Simulation summary

## nickel oxide, 2D slab, +2% biaxial strain in its plane
rigid-ion Morse (force field) results
lowest Γ-point phonon frequency excluding acoustic modes (imaginary reported as negative): 423.7 cm-1

## Ta3Ge (Pm-3m)
DFT-LDA results
V/N: 16 Å³ per atom